DFT results

| Crystal | Space group | Case | experimental value | Functional | Remark | Result |
|---|---|---|---|---|---|---|
| MgHf₄S₈ | No. 12 | V_{Hf} (q = 0) (site 2 of 2), 26 atoms per supercell, pure elements as reference | - | DFT-PBEsol | - | formation energy 4.0 eV |
| CoAgCu(110) | No. 12 | film 10.1 angstroms in thickness | - | EAM (force field) | - | surface energy 1.5 J/m2 |
| RbLi₂F₃ | No. 71 | - | - | DFT-PBEsol | - | lowest optical phonon at the zone centre (negative if imaginary) 96.10 cm⁻¹ |
| Fe₃PtPdNi₃ | No. 99 | Ni_{Fe} (q = 0) (next to 4 Fe, 4 Ni and 4 Pd), 32-atom host supercell | - | DFT-r2SCAN | - | mean outward shift of the defect site's first shell of neighbours -0.012 Å; largest shift of a host atom 0.028 Å |
| Cs₂InBr₅ | No. 123 | - | - | PET-MAD-S 1.6 (machine-learned potential) | - | formation energy -1.7 eV/atom |
| CrNi₅(10-10) | No. 189 | film 14.7 angstroms in thickness | - | DFT-HSE06 | doubtful: it includes the strain energy of another functional's geometry | surface energy 1.5 J/m2 |
| BaMgCu2 | P63/mmc | (11-20) surface, 9.0 Å film | - | SOGGA | doubtful: it includes the strain energy of another functional's geometry | surface energy 0.8 J/m2 |
| Ba₂CaIn₂Sb₄ | No. 12 | V_{Ba} (q = 0), 36-atom host supercell | - | DFT-r2SCAN | - | largest shift of a host atom 0.171 Å |
| NbWMo₄(100) | No. 35 | film 9.5 angstroms in thickness | - | mBEEF | doubtful: it includes the strain energy of another functional's geometry | surface energy 3.3 J/m2 |
| MgCdTeS | No. 8 | - | - | GLLB-SC | - | mean electron effective mass 0.21 m_e |
| ScBi₂InO₆ | No. 146 | Cd_{Sc}, 25% Cd substitution | - | DFT-PBEsol | - | net spin moment of the cell 1 μB; largest spin moment on one atom 0.162 μB |
| SiO₂ | No. 2 | - | SiO2 (quartz, P3121): band gap 9.0 eV (approximate) | DFT (LDA) | - | calculated widest gap near the Fermi level 5.807 eV; calculated gap between filled and empty levels 5.807 eV |
| Ca2Cu2PAs | P-6m2 | - | - | PET-MAD-S 1.6 (machine-learned potential) | - | shear modulus (Hill average) 49.23 GPa; Young's modulus (Hill average) 119.4 GPa; elastic constant C11 165.3 GPa; elastic constant C12 43.90 GPa; elastic constant C13 32.20 GPa; elastic constant C33 97.99 GPa |
| NbPt₂(110) | No. 139 | film 11.9 angstroms in thickness | - | HISS | doubtful: it includes the strain energy of another functional's geometry | surface energy 2.0 J/m2 |
| ScRu₄Sn₃(100) | No. 139 | film 4.5 angstroms in thickness | - | DFT-HSE06 | - | calculated band gap 0.0 eV |
| ZrMoSi | Pnma | Au substituting for Mo, 12.5% Au | - | DFT-PBEsol | - | density of states within about 0.4 eV of the Fermi level 0.488 states/eV per atom |
| NaInTiF₆ | No. 149 | Fᵢ (q = 0), 27-atom host supercell | - | RS-DDH | doubtful | calculated widest gap near the Fermi level 3.639 eV |
| ordered Zr₀.₅Ti₀.₅Pd | No. 123 | - | - | PET-MAD-S 1.6 (machine-learned potential) | - | volume 17 Å³/atom |
| YZrHCl(11-20) | No. 160 | film 7.0 angstroms in thickness | - | optB88-vdW | - | ionization energy 3.1 eV |
| Cu₂NiAsS₄ | No. 121 | Co_{Ni}, on 1 of 4 sublattice sites | - | DFT-r2SCAN | doubtful | substitution energy -0.4 eV |
| Lu₄Te₃S₂O₂ | No. 5 | - | - | DFT (LDA) | - | calculated band gap 1.0 eV |
| Mg₄Pd₂GaAl | No. 187 | - | - | PET-OMAD-S (machine-learned potential) | - | bulk modulus 78 GPa |
| HfTi₂Al₄(101) | No. 139 | film 12.4 angstroms in thickness | - | DFT-r2SCAN | - | surface energy 1.8 J/m2 |
| In₂Si₂O₇ | No. 227 | As_{O} (4-fold site), on 1 of 28 sublattice sites | - | DFT (LDA) | - | net spin moment of the cell 1 μB; largest spin moment on one atom 0.184 μB |